Within HSE06, KTlAu4Nb2S8 (Pm, no. 6) (remark: doubtful) is found to have an average electron effective mass of 0.70 m_0.